Computed values

monoclinic AlNbO4, Nb-site Re, 1/6 substitution / optB86b-vdW / calculated gap between filled and empty levels: 0.614 eV
In1 Pd2 Pt6 in Imm2 / vdW-DF-C09 / density of states within about 0.4 eV of the Fermi level: 1.015 states/eV per atom
Ga2 Mo1 Ti3 in Cmmm, (100) surface plane, film thickness 8.5 Å / TM / work function: 4.5 eV
Nb2 S8 Ta1 W1 in Pmm2, S-site P (next to 1 Nb and 2 Ta), 1/16 substitution / GAM (remark: doubtful: it includes the strain energy of another functional's geometry) / substitution energy: 1.8 eV
ordered ZnS0.2Se0.8 in I-4, Se-site Te, 1/16 substitution / HSE06 (remark: doubtful: it includes the strain energy of another functional's geometry) / substitution energy: 0.7 eV
Cu2 Ni1 Zn3 in P-3m1, (10-10) surface plane, film thickness 3.5 Å / PBEsol / surface energy: 1.6 J/m2
O1 Sc3 Zr1 in Cm / HSE06 / volume: 19 Å³/atom
N1 W2 in P6_3/mmc, neutral vacant N site, 24-site supercell, μ_W at the W-rich limit / PET-OMat-S (machine-learned potential) / formation energy: 2.0 eV
Al1 N1 Y3 in Pm-3m, Al-site In, 1/8 substitution / MACE-MPA-0 (machine-learned potential) / substitution energy: -0.5 eV
NiSbAs in Pmn21, (010) surface, 9.8 Å film / r²SCAN / surface energy: 1.1 J/m2
Au5 Sn1 in R32, Sn-site Pd, 1/4 substitution / SOGGA11 (remark: doubtful) / density of states within about 0.4 eV of the Fermi level: 0.365 states/eV per atom
A15 Ti3Pd, Pd-site Au, 1/8 substitution / r²SCAN / density of states within about 0.4 eV of the Fermi level: 1.220 states/eV per atom